Simulation summary

Ba3Sc2O5I2 in I4/mmm by an optimally tuned hybrid (PBE-based, with a spin-orbit correction) => calculated lowest direct band gap minus fundamental band gap from the optimally tuned hybrid 0.01 eV
CaPtF6 in R-3 by an optimally tuned hybrid (PBE-based, with a spin-orbit correction) => calculated lowest direct band gap minus fundamental band gap from the optimally tuned hybrid 0.06 eV
trigonal Li2CaO2 in P-3m1, No. 164 by an optimally tuned hybrid (PBE-based) => calculated lowest direct band gap minus fundamental band gap from the optimally tuned hybrid 0.21 eV, tuned fraction of short-range exact exchange 31.4 %, spatial spread of the Wannier orbital on which the hybrid functional is tuned 1.04 Å²
cubic LiCaH3 in Pm-3m, No. 221 by an optimally tuned hybrid (PBE-based) => calculated lowest direct band gap minus fundamental band gap from the optimally tuned hybrid 1.47 eV, tuned fraction of short-range exact exchange 34.5 %, spatial spread of the Wannier orbital on which the hybrid functional is tuned 1.59 Å²